Computed values

DFT-HSE06 gives a two-dimensional structure of monoclinic Br3 Sb1 (C2/m, monoclinic) (1 layer) an EA of 4.1 eV.
DFT-PBE gives monoclinic Hf1 Si2 Zr1(010) surface (P2$_{1}$/m, monoclinic) (5.7 Å film) a surface energy of 1.8 J/m2.
Measurements on InP (F-43m) find a surface energy of 0.86 J/m² (single crystal, (110) face, indentation bend fracture). revPBE predicts that the (110) surface of rock-salt InP (Fm-3m) (5.8 Å film) has a surface energy of 0.6 J/m2.
PET-OMAD-S (machine-learned potential) gives rhombohedral C1 Hf5 N4 (R$\bar{3}$m, rhombohedral) a G$_{H}$ of 163.3 GPa, an aggregate Young's modulus Y (VRH) of 404.7 GPa, an elastic stiffness constant C$_{11}$ of 464.0 GPa, an elastic stiffness constant C$_{12}$ of 137.7 GPa, an elastic stiffness constant C$_{13}$ of 173.7 GPa and an elastic stiffness constant C$_{33}$ of 425.1 GPa.
MACE-MPA-0 (machine-learned potential) predicts that orthorhombic As2 Ca3 H2 Sr1 (Fmmm, orthorhombic) has a B$_{0}$ of 48 GPa.
DFT-PBEsol predicts that hexagonal Mn1 O2 Zn1 (P$\bar{6}$m2, hexagonal) (remark: not the ground state) has a unit-cell parameter a of 3.567 angstrom, a unit cell dimension c of 4.350 angstrom, a crystallographic density D$_{x}$ of 5.276 g/cc, a nearest-neighbor distance averaged over all atoms of 2.060 angstrom and a shortest interatomic distance d$_{min}$ of 2.060 angstrom.
PW91 gives trigonal Ag1 Br2 K1(10$\bar{1}$0) surface (P$\bar{3}$m1, trigonal) (11.0 Å film) an IP of 5.5 eV.
DFT-PBEsol gives a (111)-oriented film of Ni (about 10 Å thick, with Au for the outermost Ni) a workfunction of 5.2 eV.
DFT-PBEsol gives the (10-10) surface of NbReSi (P-62m) (17.8 Å film) a workfunction of 4.5 eV.
PET-MAD-S 1.6 (machine-learned potential) gives trigonal Al1 Ga1 H9 In1 (P3m1, trigonal) an E$_{f}$ of 0.2 eV/atom.
DFT-PBE predicts that trigonal Al2 As2 Ga1 P1(11$\bar{2}$0) surface (P3m1, trigonal) (5.9 Å film) (remark: doubtful: it includes the strain energy of another functional's geometry) has a surface energy of 0.7 J/m2.
PW91 gives Cd2HgZn2Se3S2 (Cm) (remark: doubtful: it includes the strain energy of another functional's geometry) an energy relative to the composition-weighted average of Cd$_{2}$HgZn$_{2}$S$_{5}$ and Cd$_{2}$HgZn$_{2}$Se$_{5}$ in their Cm forms of -0.285 meV atom⁻¹.
DFT-PBE gives trigonal Au1 Li2 Mg3(10$\bar{1}$0) surface (P$\bar{3}$m1, trigonal) (8.0 Å film) a theoretical bandgap of 0.0 eV.
PBE+D3(BJ) predicts that a (110) film of CdZnTe2 (about 9 Å thick, with Se for the outermost Te) has an EA of 4.2 eV.
DFT-PBE predicts that rhombohedral Al2 As1 P1(11$\bar{2}$0) surface (R3m, rhombohedral) (13.9 Å film) has an EA of 4.5 eV.
HSE06@PBE predicts that a two-dimensional structure of monoclinic In4 S1 Se3 (C2/m, monoclinic) (1 layer) has a theoretical bandgap of 2.4 eV.